Computed values

r2SCAN+D3(BJ)-ATM+SOC predicts that PtSSe [C2/m] (+1.2% biaxial strain in the (100) plane) has an atomic volume of 21.8 Å³ per atom.
HSE06 predicts that tetragonal Cd3 Hg1 Pt4 [I4/mmm] has a ΔEf of -0.39 eV/atom.
HSE06 gives rhombohedral As1 Cd1 Ga1 S1 [R3m] ((0001)-plane biaxial strain: +1%) a computed band gap Eg of 1.35 eV.
PET-OMat-S (machine-learned potential) gives orthorhombic Ag1 Au4 Sn3 [Pmm2] (uniaxial strain ε = -1% along [001]) (remark: without LO-TO splitting) a highest optical phonon frequency at Γ of 165 cm^-1.